{"formula": "AlN:In,Y (8.33 and 8.33 cat%, respectively), layered hexagonal structure with the layers fixed flat", "case": "stress-free, one quasi-random Al40In4Y4N48 cell", "xc": "DFT (r2SCAN)", "remark": "not checked against measurements", "lattice constant a [Å]": 3.385, "lattice constant c [Å]": 4.343}
{"formula": "Ag at the Σ9 (221)[11̄0] symmetric tilt grain boundary in fcc Rh", "case": "substituting for Rh, 2.31 solute atoms per nm²", "xc": "r2SCAN + Landauer transport", "remark": "this method missed its lab check on pure metals' clean boundaries; may not be converged", "specific resistance added to the clean boundary's [fΩ m²]": 0.051, "specific resistance [fΩ m²]": 0.456, "mean electron reflection probability [%]": 50.7, "Landauer conductance per area [×10¹⁵ S/m²]": 1.112}
{"formula": "hydrogen-covered germanium (001) 2×1 surface", "case": "reaction SiH2Cl2(g) + H* → SiHCl2* + H2(g) (exchange with a surface group; the two bonds swap partners) at a surface Sn atom next to Ge, 2.56 nm² cell", "xc": "transition-state theory on rev-vdW-DF2//r2SCAN+rVV10", "remark": "not checked against measurements; a lower path may exist", "log10 of the rate of crossing the barrier in s⁻¹ (from the gas at 1 Torr, per free site, 300 °C)": -13.8, "log10 of the rate of crossing the barrier in s⁻¹ (from the gas at 1 Torr, per free site, 400 °C)": -11.4, "log10 of the rate of crossing the barrier in s⁻¹ (from the gas at 1 Torr, per free site, 500 °C)": -9.7, "log10 of the rate constant of crossing the barrier in s⁻¹ (from the adsorbed state, 300 °C)": -4.6, "log10 of the rate constant of crossing the barrier in s⁻¹ (from the adsorbed state, 400 °C)": -2.0, "log10 of the rate constant of crossing the barrier in s⁻¹ (from the adsorbed state, 500 °C)": -0.1}
{"formula": "Si", "case": "platinum–tellurium defect pair (Pt_Si–Te_Si), charge +1, spin 1/2, about Cs symmetry, nucleus: Si with 4 Si at 2.34 to 2.36 Å, 5.92 Å from the atom with the most spin", "xc": "hybrid DFT (HSE06)", "remark": "rough, as it's sensitive to the k-mesh; the isotropic part lacks core polarization", "isotropic ²⁹Si hyperfine coupling a [MHz]": -9.78, "axial ²⁹Si hyperfine coupling b (A∥ = a + 2b) [MHz]": -2.22}